{"compound": "zirconium nitride", "space_group": "No. 225", "system": "tensile loading in the [111] direction, uniaxial stress state", "method": "r²SCAN", "elastic modulus E in the small-strain limit [GPa]": 327}
{"compound": "ZrO2", "space_group": "P21/c", "system": "baddeleyite structure, axes a < b < c, β = 99°, in tension along [010], other stresses relaxed", "method": "r²SCAN", "elastic modulus E in the small-strain limit [GPa]": 229}
{"compound": "titanium disilicide", "space_group": "No. 63", "system": "C49 structure, axes a < c < b, uniaxial tension along [010], other stresses relaxed", "method": "r²SCAN", "elastic modulus E in the small-strain limit [GPa]": 178}
{"compound": "MoSi2", "space_group": "P6222", "system": "C40 structure, in tension along [10-10], other stresses relaxed", "method": "r²SCAN", "remark": "treated as a metal, though r2SCAN gives it a small gap", "elastic modulus E in the small-strain limit [GPa]": 402}
{"compound": "hafnium diboride", "space_group": "No. 191", "system": "AlB₂-type, uniaxial tension along [21̄1̄0], other stress components relaxed", "method": "r²SCAN", "elastic modulus E in the small-strain limit [GPa]": 586}
{"compound": "indium phosphide", "space_group": "No. 186", "system": "wurtzite-type, stretched along [0001] with transverse and shear stresses relaxed to zero", "method": "r²SCAN", "elastic modulus E in the small-strain limit [GPa]": 120}
{"compound": "silicon carbide", "space_group": "No. 216", "system": "compressive loading in the [111] direction, uniaxial stress state", "method": "r²SCAN", "elastic modulus E in the small-strain limit [GPa]": 569}
{"compound": "nickel", "space_group": "No. 225", "system": "tensile loading in the [211] direction, uniaxial stress state", "method": "GGA-PBEsol", "elastic modulus E in the small-strain limit [GPa]": 298}